{"formula": "potassium rubidium sulfide KRbS", "sg": "P4₂/mmc", "xc": "PBEsol", "Debye temperature ΘD from the average sound velocity [K]": 187.9}
{"formula": "HfAg", "sg": "P4/nmm", "xc": "PBEsol", "Debye temperature ΘD from the average sound velocity [K]": 269.6}
{"formula": "WPt2Al", "sg": "P4/mmm", "xc": "r2SCAN", "Debye temperature ΘD from the average sound velocity [K]": 331.9}
{"formula": "Ti2NbC2", "sg": "C2/c", "xc": "PBEsol", "Debye temperature ΘD from the average sound velocity [K]": 676.1}
{"formula": "lead cadmium tin sulfide PbCdSnS₃", "sg": "P3m1", "xc": "PBEsol", "Debye temperature ΘD from the average sound velocity [K]": 238.2}
{"formula": "MgLa2Zn", "sg": "P4/mmm", "xc": "HSE06", "Debye temperature ΘD from the average sound velocity [K]": 223.5}
{"formula": "ScInOSe2", "sg": "P4/nmm", "xc": "PBEsol", "Debye temperature ΘD from the average sound velocity [K]": 250.1}
{"formula": "intermetallic Ca₄PtPd", "sg": "C2/m", "xc": "PBEsol", "Debye temperature ΘD from the average sound velocity [K]": 137.7}